Computed values

a-B19.4Si17.2O63.4 was studied in r2SCAN+rVV10 (remark: a learned potential made the glass), where its optical relative permittivity ε_opt equals 2.13 and its static dielectric constant equals 3.55.